First-principles data

Formula; Symmetry; System; Theory; Remark; Result
SnOS; P-1; -; r²SCAN+rVV10; -; atomic volume 18 A^3/atom
MoB5; Pmma, no. 51; spin polarisation off; r²SCAN; -; formation enthalpy -0.1 eV atom⁻¹
VMg; Pmmn, no. 59; spin polarisation off; r²SCAN; -; "ρ_calc 3.26 g/cm3; cohesive energy (E_coh) 2.62 eV atom⁻¹; total density of states (TDOS) at EF 0.981 per eV per atom"
Nb4TiTe2S6; P-1, no. 2; -; r²SCAN; the magnetic order is undecided; "largest site-resolved magnetic moment 0.79 Bohr magnetons; magnetization 0.04 T; abs(P(EF)) 10 %; lowest energy among non-FM spin configurations, referenced to FM 0.0 meV per magnetic atom"